DFT results

## Cl substituting for Al at the Σ9 (221)[1-10] symmetric tilt grain boundary in CsCl-type NiAl, Al-site substitution, d = 2.2 Å from the GB plane, GB area per solute 0.74 nm²
r2SCAN results
remark: not checked against measurements
segregation energy E<sub>seg</sub> (zero: solute substituting in bulk NiAl, negative: bound): -0.95 eV